Computed values

HSE06+D3 gives Mo2W2S7Te [P3m1] a m_e* of 0.39 m0.
optB88-vdW predicts that KRb2Ag3BiSb [R3m] has a m_e* of 0.27 m0.
SG4 gives La3Y2LuO9 [P3m1] (-0.75% biaxial strain in the (10-10) plane) (remark: doubtful) a m_e* of 2.01 m0.
TASK gives calcium molybdate [I41/a] (at 16 GPa) a m_e* of 3.63 m0.
r²SCAN gives Cs2ZnCdAs2 [P-4m2] (remark: doubtful: the gap is so narrow that the bands may be inverted) a m_e* of 0.20 m0.
GGA-PBEsol predicts that tetragonal silver thiogallate has a m_e* of 0.13 m0.
DFT-LDA predicts that Al2NP [Cm] has a m_e* of 0.30 m0.
GGA-PBEsol predicts that KNaPH [P3m1] (-1.5% uniaxial strain along [11-20]) has a m_e* of 0.27 m0.
HSE06+D3 gives zirconium(IV) sulfide [P63mc] (+0.5% biaxial strain in the (0001) plane) (remark: doubtful: differences from other cells or methods may come from unequal k-meshes, smearings or other settings) a m_e* of 0.74 m0.
r²SCAN predicts that SrMnWO6 [P312] has a m_e* of 2.85 m0.
r²SCAN gives HfGe2SiO8 [Cmmm] a m_e* of 0.36 m0.
rMGGAC gives Li2ZnSiSe2Te2 [C2] a m_e* of 0.33 m0.